formula; case; functional; remark; log10 of the reaction probability per collision from the gas (300 °C, if the layer doesn't block it)
CH3CH2OH* → CH3CHOH* + H* on Ru(0001) precovered with 9.8 CO/nm²; 1.02 nm² cell; harmonic transition-state theory on optB88-vdW//rev-vdW-DF2; "the same calculation in rev-vdW-DF2 missed its lab check on clean surfaces' barriers; the barrier may be too high, as the path starts above the reactants' lowest state; any barrier to entering the layer is left out"; -7.0
reaction Rh(EtCp)(cod)* → Rh(cyclo[CH2CH2CHCHCH2CHCHCH])(EtCp)* + H* on Rh(111) precovered with 7.6 O per nm²; 1.57 nm² cell, cod: 1,5-cyclooctadiene; harmonic transition-state theory on RPBE//rev-vdW-DF2; "the layer has a lower arrangement that the search missed; the layer rearranges into a higher form than its reference, and a lower one may exist; the search may have missed a lower arrangement of the layer; any barrier to entering the layer is left out; may be too fast, as any rise to the separated fragments isn't counted"; -19.8